Calculated properties

According to r2SCAN+rVV10, a freestanding (111)-oriented monoclinic Hf0.5Zr0.5O2 (P21/c) thin film with a thickness of 6 cation layers (Hf and Zr in alternate planes, bare, doped with 1 La for Hf and 1 interstitial H per 49 Å² cell, dopants in the middle layers) (remark: not checked against measurements) has a mean effective coordination number of La of 6.7, a mean bond length of La of 2.362 Å, a mean Bader charge of La of 2.15 e, a shortest distance from La to H of 2.88 Å and a mean change in the bond vectors far from the dopants of 0.03 Å.